DFT results

CdZnSe2 (P3m1), at 6 GPa
functional: PBEsol
volume change: -8.409 %

TiPt3Se8 (C2/m, No. 12), -1.2% biaxial strain in the (100) plane
functional: rev-vdW-DF2
atomic volume: 21.2 A^3/atom

Ge5Si (P3m1, No. 156)
functional: SevenNet-l3i5 (machine-learned potential)
atomic volume: 23.1 A^3/atom

BC2N (P222_1, No. 17)
functional: SevenNet-0 (machine-learned potential)
atomic volume: 5.9 A^3/atom

Pb5S2Se2Te (Amm2)
functional: PBEsol
density ρ: 8.072 g/cm³
average nearest-neighbor distance ⟨d_NN⟩: 2.951 Å
unit cell dimension a: 6.116 Å
b lattice parameter: 6.115 Å
lattice parameter c: 30.49 Å

Ba2ZrTiO6 (Fm-3m)
functional: GW (G₀W₀@PBE)
calculated minimum vertical band gap: 3.952 eV

TiSn2S3Se3, sheet
functional: MS2
harmonic mean of the directional hole effective masses: 0.240 m_0

Ba2SrTi3O9 (Cmmm, No. 65)
functional: SevenNet-l3i5 (machine-learned potential)
remark: without LO-TO splitting
top zone-centre optical mode: 704 cm^-1

MoS2, two-dimensional structure, +0.8% uniaxial strain in its plane, at right angles to a shortest lattice vector
functional: LDA
E_vac − E_CBM: 4.20 eV

CdCl2 (R-3m, No. 166)
functional: MACE-MPA-0+D3(BJ) (machine-learned potential)
remark: without LO-TO splitting
top zone-centre optical mode: 229 cm^-1

SrHfMo2P6 (Pma2), +1.5% biaxial strain in the (001) plane, other dimensions held
functional: PBE
average DOS within approximately ±0.4 eV of the Fermi level: 0.418 states/eV per atom

Sc3GaO6 (R3, No. 146)
functional: PBE
atomic volume: 11.4 A^3/atom

ordered Mg0.25Cd0.75O (P3m1, No. 156), +0.5% uniaxial strain along [0001]
functional: LDA
unit cell dimension a: 3.457 Å
lattice parameter c: 11.38 Å
density ρ: 6.003 g/cm³
average nearest-neighbor distance ⟨d_NN⟩: 2.087 Å
minimum first-shell distance around Cd: 2.153 Å
d_max from Cd to its first coordination shell: 2.181 Å

HfCr3N4 (Pm-3m, No. 221)
functional: PBE
remark: not the ground state
average DOS within approximately ±0.2 eV of the Fermi level: 0.391 states/eV per atom
electron spin polarization in an energy window around E_F: 34.80 %
maximum local spin moment: 2.513 μ_B

NaLi2F3 (P2/m, No. 10)
functional: LDA
remark: doubtful
harmonic mean of the directional hole effective masses: 2.517 m_0

ordered In0.5Al0.5P0.5Sb0.5 (Pmm2, No. 25), -1% biaxial strain in the (001) plane
functional: RPBE
calculated electronic band gap: 0.23 eV